Crystal, Space group, Case, Method, Remark, Result
CCHCHCHCHCC/Mo(110), -, -, RPBE//rev-vdW-DF2, the same calculation in rev-vdW-DF2 missed its lab check, ΔE_f [CH4(g)/H2(g) reference] 7.71 eV
gaseous CuBr⁻, -, "doublet, anion of: copper monobromide", ωB97X-D3(BJ), -, net Hirshfeld charge on the Cu atom -0.40 e; net Hirshfeld charge on the Br atom -0.60 e; unpaired spin population on copper from Hirshfeld analysis 0.92; unpaired spin population on bromine from Hirshfeld analysis 0.08
"InGaZnO4 (amorphous, low density, 5.53 g/cm³)", -, "Zn atom (neighbours O at 1.85, 1.85 and 2.11 Å; H at 1.82 Å; nearest metal Zn at 2.92 Å; 1.82 Å from the defect) at interstitial H (charge 0; as H on metal; nearest metals Zn at 1.8 Å, Zn at 1.8 Å, Zn at 2.8 Å, Ga at 3.1 Å and Ga at 3.1 Å)", DFT-r2SCAN, a learned potential made the glass; the structure isn't a minimum in HSE06; the isotropic part lacks core polarization; this form is never the stable one in HSE06, ⁶⁷Zn Fermi contact coupling constant -32.2 MHz; ⁶⁷Zn HFC tensor principal value of least magnitude -16.2 MHz; intermediate-magnitude principal component of the zinc-67 hyperfine interaction -33.4 MHz; ⁶⁷Zn hyperfine principal value (largest in magnitude) -47.0 MHz
orthorhombic Pca2₁ ZrO2, -, "single-domain (101) epitaxial film at +3% in-plane biaxial strain, 1 ∥ long axis, 3 ∥ polarization defined relative to the fluorite phase", r2SCAN+rVV10, not checked against measurements; functionals disagree widely, "piezoelectric charge constant d33,f of a clamped film, perpendicular to the film plane -2.03 pm/V"
unsupported (011) nanosheet comprising 4 cationic layers of orthorhombic Pca21-Hf0.5Zr0.5O2, -, "spontaneous polarization along c, Hf/Zr/Hf/Zr plane sequence, 3 H2O/37 Å² adsorbed on each face, 1 H⁺/37 Å² shifted from the + face to the − face", r2SCAN+rVV10, not checked against measurements, "Δd_1,2/d_bulk (cation layers counted from the positive-polarization face) -12.3 %; Δd_2,3/d_bulk (cation layers counted from the positive-polarization face) 6.1 %; Δd_3,4/d_bulk (cation layers counted from the positive-polarization face) -4.5 %"
clean Cu2O(111) surface, -, "ordered monolayer of the thiol C8H18S (R-SH → RS* + H*, R = octyl, H* on a surface anion)", rev-vdW-DF2, "this kind of calculation missed its lab check; a non-stoichiometric surface may be more stable; at one density or more, the molecules pull a cation off the surface, and may etch it; at one density or more, includes a rearrangement of the surface", "energetically most favourable coverage on a per-molecule basis, of 3.23 and 4.84 3.23 molecules/nm²"
the reaction Rh(CH2CHCH2)2(CH2CHCH)* → Rh(CH2CHCH2)2* + CH2CHCH* on Rh(111), -, -, optB88-vdW//rev-vdW-DF2, the same calculation in rev-vdW-DF2 missed its lab check; the saddle has no imaginary mode on a rigid slab, barrier height from the adsorbed reactant to the transition state 0.17 eV
an isolated pair of neutral I and Lu atoms, -, "lowest electronic state found, the interaction energy over the bare nuclei's repulsion", scalar-relativistic r2SCAN, not checked against measurements, Coulomb screening factor for atoms 0.4 Å apart 0.0607; Coulomb screening factor for atoms 0.45 Å apart 0.0469; Coulomb screening factor for atoms 0.5 Å apart 0.0370; Coulomb screening factor for atoms 0.6 Å apart 0.0240; Coulomb screening factor for atoms 0.7 Å apart 0.0160; Coulomb screening factor for atoms 0.8 Å apart 0.0108
chlorine-passivated Si(100)-2×1 surface with one chlorine atom on each dimer atom, -, "etch step (*Si)2(*SiCl)Si• + COF2(g) → (*Si)2(*SiCl)SiF + COF(g) (the dangling bond taking F from COF2), computational cell spanning 1.18 nm² in the surface plane", HSE06-D3(BJ)//r2SCAN+rVV10, "its k-points omit Γ, so the gap may be too wide", "theoretical E_gap (thin slab, incl. surface states, before reaction) 1.48 eV; vacuum-aligned HOMO level of the starting slab -6.32 eV; slab LUMO energy vs. vacuum before the reaction step -4.84 eV; theoretical energy gap E_g of the thin slab with its surface states at the transition state 0.73 eV"
4H-carborundum, "P63mc, hexagonal", "pair made of an interstitial H atom and a C interstitial, 4H polytype, charge -1, C1 symmetry, local vibrational mode: the 3rd highest of 7 found about its light atoms, an asymmetric C-C-Si stretch", RPBE at r2SCAN's lattice, further local modes may be missing, ν_harm 1328 cm^-1
amorphous indium gallium zinc oxide with an atomic ratio of In:Ga:Zn = 4:1:1, -, "In atom (with a share of the trapped electrons; neighbours O at 2.08, 2.10 and 2.15 Å; nearest metal In at 2.86 Å; 1.48 Å from the defect) at an O vacancy (charge 0; the missing O was bonded to 3 In; nearest metals In at 1.5 Å, In at 1.9 Å, In at 2.9 Å, In at 3.5 Å and In at 3.7 Å)", HSE06 on r2SCAN geometries, "such values missed their lab check, which had only other elements; a learned potential made the glass; the structure isn't a minimum in HSE06", ¹¹⁵In quadrupolar coupling constant C_Q 167 MHz; asymmetry parameter η of the electric field gradient tensor 0.34
5-cation-layer free-standing (111) slab of cubic P-43m HfO2, -, "at -6% biaxial strain, bare, held to its symmetry", r2SCAN+rVV10, not checked against measurements; keeps its phase only while its symmetry is held; the k-mesh can miss a band edge, "χ (bulk CBM, P⁺ surface) 2.65 eV; electron affinity from the bulk CBM at the negative polar surface 2.96 eV"
dissociative attachment process e + POCl3 → Cl + POCl2⁻ in the gas phase, -, -, CCSD(T)//ωB97X-D3(BJ), not checked against measurements, thermodynamic energy threshold E_thr at 0 K 0.01 eV
fluorine-covered α-cristobalite SiO2(101) at 4.9 F atoms/nm², -, "etch step (*O)3SiF + HF(g) + HF(g) → (*O)2SiF2 + *OH + HF(g) (HF breaking the Si-O back bond, with a second HF as the proton's relay), computational cell spanning 1.63 nm² in the surface plane", r2SCAN+rVV10, not checked against measurements; a better way to the gas may need less, desorption energy E_des of the volatile product 0.35 eV
gaseous InFI⁺, -, "singlet, cation of: fluoroiodoindium", ωB97X-D3(BJ), -, net Hirshfeld charge on the In atom 1.02 e; net Hirshfeld charge on the F atom -0.24 e; net Hirshfeld charge on the I atom 0.22 e
β-trisilicon tetranitride, "P63/m, hexagonal", "Sb incorporated on the Si sublattice, lowest-energy configuration for each charge state", DFT-r2SCAN, not checked against measurements, "lowest principal value of the defect elastic dipole, q = -1, Fermi energy at the valence-band maximum (expansion positive) 6.1 eV; elastic dipole tensor, middle principal component, q = -1, E_F at VBM, positive if the defect expands the lattice 7.3 eV; P_max(q = -1, E_F = E_VBM), largest eigenvalue of the elastic dipole tensor (positive = expansion) 29.1 eV"
amorphous Ga2O3 (a-Ga2O3), -, "Ga atom (neighbours O at 1.86, 1.88, 2.05 and 2.15 Å; H at 1.64 Å; nearest metal Ga at 3.07 Å; 1.64 Å from the defect) at an O vacancy holding one H (charge +1; as H on metal; the missing O was bonded to 3 Ga; nearest metals Ga at 1.8 Å, Ga at 1.8 Å, Ga at 2.6 Å, Ga at 3.1 Å and Ga at 3.4 Å)", HSE06 on r2SCAN geometries, such values missed their lab check; a learned potential made the glass, ⁷¹Ga quadrupolar coupling constant C_Q 15.5 MHz; asymmetry parameter η of the electric field gradient tensor 0.86
adsorbate-free W (110) facet, -, "O atom (in MoO2; bonded to Mo, and to 3 W of the surface; one of 2 alike) of the adsorbed product of the step MoO2Cl* → MoO2* + Cl* (earlier: MoO2Cl2 dissociates at its bond to Cl), adsorption density 0.88 nm⁻²", r2SCAN on r2SCAN+rVV10 geometries, the product may have lower forms, "initial-state Bader charge of O (no core hole) -1.19 e; QTAIM charge of O in the presence of the core hole, including the hole's charge -0.80 e; change in adsorbate Bader electron population from the ground state to the core-hole state (overestimates electron transfer) 0.75; range of initial-state O 1s core-level shifts among like atoms (max − min) 0.14 eV"
gaseous BH2, -, name: boron dihydride, CCSD(T)//ωB97X-D3(BJ), -, ionization energy (adiabatic) 8.21 eV
gaseous Ru(PhEt), -, name: (ethylbenzene)ruthenium, ωB97M-V//ωB97X-D3(BJ), -, Ru(5s) character of the attached electron's orbital at the anion's equilibrium geometry 81 %; proportion of the additional electron's orbital in the relaxed negative ion not described by the free atoms' occupied shells 14 %; r_rms of the extra electron's orbital in the relaxed anion 2.8 angstrom
amorphous indium-zinc oxide (1:1 In:Zn), -, "O atom (bonded to 1 In and 3 Zn; 3.38 Å from the defect) at an O vacancy (charge +2; the missing O was bonded to 3 In; nearest metals In at 1.9 Å, In at 2.1 Å, In at 2.6 Å, Zn at 2.9 Å and Zn at 3.3 Å)", HSE06 on r2SCAN geometries, such values missed their lab check; a learned potential made the glass, nuclear quadrupole coupling constant C_Q of ¹⁷O -2.29 MHz
O vacancy in the vicinity of the a-InGaZnO4/a-SiO2 interface, -, "distance to interface 1 = 1.3 Å, in a-InGaZnO4, nearest neighbors 1 × Ga, 2 × In", DFT-HSE06, one site in one model; a metastable level; the glass itself may hold the carrier; not converged with the cell's size; this method missed its lab check, "(+1/0) charge transition level above the VBM of amorphous InGaZnO4 2.14 eV; E_C − E_t (+1/0, a-InGaZnO4) 0.48 eV; (+1/0) charge transition level above the VBM of amorphous SiO2 2.52 eV; E_C − E_t (+1/0, a-SiO2) 4.96 eV"
(10-10) face of AlN whose topmost Al atoms each carry one NH2 and whose topmost N atoms each carry one H, -, "band of the N-H stretch of weakly hydrogen-bonded NH bonded to three Al (one mode per cell) at the reacting site after the step N-H* + SiMe3(NMe2) → N-SiMe3* + HNMe2, cell covering 0.9 square nanometres", r2SCAN+rVV10, the product may have lower forms, ν̃_harm 3382 cm^-1; ν̃_harm with H replaced by ²H 2468 cm^-1
isolated Cu⁰–Pb⁰ atom pair, -, "lowest-lying state found, measured from the free-atom dissociation limit", scalar-relativistic CCSD(T), "not checked against measurements; lacks spin-orbit coupling, which matters here", pair potential V(r) at r = 1 Å 199.7 eV; pair potential V(r) at r = 1.1 Å 125.6 eV; pair potential V(r) at r = 1.2 Å 78.57 eV; pair potential V(r) at r = 1.3 Å 49.32 eV; pair potential V(r) at r = 1.4 Å 30.96 eV; pair potential V(r) at r = 1.5 Å 19.29 eV